Simulation summary

crystal  symmetry  system  theory  remark  result
Ru2Co3Au3  P4mm, No. 99  +1% [100] uniaxial strain  MACE-MPA-0 (machine-learned potential)  -  energy relative to the unstrained structure 0.488 meV/atom; σ_uniaxial (tensile > 0) 1.086 GPa
In2TeSe  -  ultrathin sheet, uniaxial ΔL/L_0 = -1% along the in-plane direction orthogonal to a shortest lattice vector  LDA  -  energy relative to the unstrained structure 0.601 meV/atom; uniaxial membrane stress (negative in compression) -0.496 N/m
Na6PBi  P-6m2, No. 187  biaxially strained by +1.5% in the (0001) plane  RPBE  -  energy relative to the unstrained structure 1.875 meV/atom; ⟨σ_∥⟩ (tension positive) 0.688 GPa
AlB2N3  Cmc21, No. 36  shear strain of +1.2% between the [010] and [001] directions  PBE  -  energy relative to the unstrained structure 0.793 meV/atom; shear stress 2.885 GPa
iron monoboride  Pnma, No. 62  +0.5% [001] uniaxial strain  MACE-MPA-0 (machine-learned potential)  -  energy relative to the unstrained structure 0.221 meV/atom; σ_uniaxial (tensile > 0) 1.809 GPa
Si2CGe  Cm  +2.4% uniaxial strain along [100], other dimensions held  PBEsol  doubtful  energy relative to the unstrained structure 6.167 meV/atom
NiO  Fm-3m  -1.6% biaxial strain in the (110) plane  MACE-MPA-0 (machine-learned potential)  not the ground state  energy relative to the unstrained structure 5.961 meV/atom; ⟨σ_∥⟩ (tension positive) -6.186 GPa
rutile SnO2  P42/mnm  +1.5% shear strain between [100] and [001]  PBE+SOC  -  energy relative to the unstrained structure 0.747 meV/atom; shear stress 1.267 GPa
InS  -  sheet, -2.4% uniaxial strain along a shortest lattice vector  PBE+D3(BJ)+SOC  -  energy relative to the unstrained structure 3.237 meV/atom; uniaxial membrane stress (negative in compression) -1.351 N/m
HgZn2O3  R3  +2.4% biaxial strain in the (0001) plane  SevenNet-0+D3(BJ) (machine-learned potential)  -  energy relative to the unstrained structure 6.861 meV/atom; ⟨σ_∥⟩ (tension positive) 3.238 GPa
Fe3Co3Pb2C2  Pmmm, No. 47  biaxially strained by +1% in the (100) plane  SevenNet-0 (machine-learned potential)  -  energy relative to the unstrained structure 1.545 meV/atom; ⟨σ_∥⟩ (tension positive) 2.013 GPa
HfZrCN  R3m, No. 160  biaxially strained by +2% in the (0001) plane  PET-OMAD-S (machine-learned potential)  -  energy relative to the unstrained structure 13.13 meV/atom; ⟨σ_∥⟩ (tension positive) 8.587 GPa
HfPdSe4  P2/m, No. 10  biaxially strained by +1.5% in the (100) plane  rev-vdW-DF2  -  energy relative to the unstrained structure 2.918 meV/atom; ⟨σ_∥⟩ (tension positive) 1.413 GPa
Mg2SnSiAs4  I-4, No. 82  biaxially strained by -3% in the (110) plane  PBEsol  -  energy relative to the unstrained structure 12.94 meV/atom; ⟨σ_∥⟩ (tension positive) -2.595 GPa
K2Sn2AsSb  P3m1  +2% uniaxial strain along [1-100]  PET-OMAD-S+D3(BJ) (machine-learned potential)  -  energy relative to the unstrained structure 1.405 meV/atom; σ_uniaxial (tensile > 0) 0.734 GPa
InScZnO4  R3m  -1.5% uniaxial strain along [1-100]  MACE-MPA-0+D3(BJ) (machine-learned potential)  -  energy relative to the unstrained structure 1.167 meV/atom; σ_uniaxial (tensile > 0) -1.901 GPa
rhombohedral YOF  R-3m  +1.2% biaxial strain in the (0001) plane  PET-MAD-S 1.6 (machine-learned potential)  -  energy relative to the unstrained structure 2.660 meV/atom; ⟨σ_∥⟩ (tension positive) 2.649 GPa
Nb3WO8  C2/m, No. 12  uniaxial [010] strain of +1.5%, laterally clamped  SevenNet-0 (machine-learned potential)  doubtful: it relaxed to a cell whose proportions differ from the given one's by over 8%  energy relative to the unstrained structure 1.835 meV/atom; σ_uniaxial (tensile > 0) 3.163 GPa
In3Ga5Te3Se5  P3m1, No. 156  biaxially strained by -1.5% in the (0001) plane  PET-OMat-S+D3(BJ) (machine-learned potential)  -  energy relative to the unstrained structure 3.132 meV/atom; ⟨σ_∥⟩ (tension positive) -1.227 GPa
Tl3SbS3  R3m, No. 160  uniaxial [11-20] strain of +2.25%, laterally clamped  r2SCAN  -  energy relative to the unstrained structure 1.235 meV/atom; σ_uniaxial (tensile > 0) 0.571 GPa
GeScBiTe4  I-4m2, No. 119  uniaxial [001] strain of +3%, laterally clamped  PET-MAD-S 1.6 (machine-learned potential)  -  energy relative to the unstrained structure 7.090 meV/atom; σ_uniaxial (tensile > 0) 2.230 GPa
double perovskite Ba2ScNbO6  Fm-3m, No. 225  biaxially strained by -0.8% in the (001) plane  PET-OMat-S+D3(BJ) (machine-learned potential)  -  energy relative to the unstrained structure 1.810 meV/atom; ⟨σ_∥⟩ (tension positive) -2.595 GPa
B2NP  Cm, No. 8  -2.4% [001] uniaxial strain  PBE+D3  -  energy relative to the unstrained structure 7.053 meV/atom; σ_uniaxial (tensile > 0) -9.369 GPa
CuInPI  I212121  +4.5% shear strain between [010] and [001]  MACE-MPA-0 (machine-learned potential)  -  energy relative to the unstrained structure 2.434 meV/atom; shear stress 0.625 GPa
Hf3Zr2S10  -  ultrathin sheet, uniaxial Δa/a_0 = +1%, with a the shortest lattice vector  PET-OMat-S (machine-learned potential)  -  energy relative to the unstrained structure 0.851 meV/atom; uniaxial membrane stress (negative in compression) 0.691 N/m
HfSnO4  Cmmm, No. 65  -1% [010] uniaxial strain  PET-MAD-S 1.6 (machine-learned potential)  -  energy relative to the unstrained structure 1.612 meV/atom; σ_uniaxial (tensile > 0) -4.220 GPa
titanium orthosilicate  P2, No. 3  shear strain of +3% between the [100] and [001] directions  MACE-MPA-0 (machine-learned potential)  -  energy relative to the unstrained structure 1.152 meV/atom; shear stress 0.766 GPa
Sr2ZrRuO6  C2/m, No. 12  +1% [100] uniaxial strain  MACE-MPA-0 (machine-learned potential)  -  energy relative to the unstrained structure 0.681 meV/atom; σ_uniaxial (tensile > 0) 1.618 GPa
diantimony tritelluride  R-3m, No. 166  (0001) biaxial strain, ε_∥ = -4.5%, ε_⊥ = 0  PBE+D3(BJ)  -  energy relative to the unstrained structure 42.87 meV/atom; ⟨σ_∥⟩ (tension positive) -4.825 GPa
Au2CuIn  P4/mmm, No. 123  (001) biaxial strain, ε_∥ = +3%, ε_⊥ = 0  PET-MAD-S 1.6 (machine-learned potential)  -  energy relative to the unstrained structure 18.44 meV/atom; ⟨σ_∥⟩ (tension positive) 5.405 GPa
MgCd4Se5  I-4m2  +1% uniaxial strain along [110]  PBEsol  -  energy relative to the unstrained structure 0.187 meV/atom; σ_uniaxial (tensile > 0) 0.258 GPa
Ni3Cu3Sn2  Pmm2, No. 25  -0.5% [001] uniaxial strain  MACE-MPA-0 (machine-learned potential)  -  energy relative to the unstrained structure 0.122 meV/atom; σ_uniaxial (tensile > 0) -0.568 GPa